Calculated properties

r2SCAN+rVV10 gives Sc7Ni2Te2 (Imm2) (+3% uniaxial strain along [100], other dimensions held) a N(E) within ~0.4 eV of EF of 0.867 states/eV per atom, an E_strained − E_unstrained of 7.755 meV atom⁻¹ and a uniaxial stress σ (positive in tension) of 3.679 GPa.